DFT results

LaAg(CO$_3$)$_2$ (space group C2/c), electron carriers
functional: HSE06 + SOC
S (900 K, doping 1e+18 cm⁻³): -614 uV/K
S (900 K, doping 1e+19 cm⁻³): -416 uV/K
S (900 K, doping 1e+20 cm⁻³): -224 uV/K
S (900 K, doping 1e+21 cm⁻³): -78 uV/K

Na$_5$MoO$_4$N (space group Cmcm), holes
functional: r²SCAN + SOC
remark: The holes are so heavy that they may hop rather than move in bands, which the calculation assumes
S (900 K, doping 1e+18 cm⁻³): 920 uV/K
S (900 K, doping 1e+19 cm⁻³): 722 uV/K
S (900 K, doping 1e+20 cm⁻³): 524 uV/K
S (900 K, doping 1e+21 cm⁻³): 328 uV/K

Mg$_2$HgSe$_3$ (space group Cc), holes
functional: HSE06 + SOC
S (900 K, doping 1e+18 cm⁻³): 720 uV/K
S (900 K, doping 1e+19 cm⁻³): 522 uV/K
S (900 K, doping 1e+20 cm⁻³): 326 uV/K
S (900 K, doping 1e+21 cm⁻³): 143 uV/K

MgTiF$_6$ (space group R$\bar{3}$), electron carriers
functional: HSE06 + SOC
remark: The electrons are so heavy that they may hop rather than move in bands, which the calculation assumes
S (900 K, doping 1e+18 cm⁻³): -938 uV/K
S (900 K, doping 1e+19 cm⁻³): -740 uV/K
S (900 K, doping 1e+20 cm⁻³): -542 uV/K
S (900 K, doping 1e+21 cm⁻³): -342 uV/K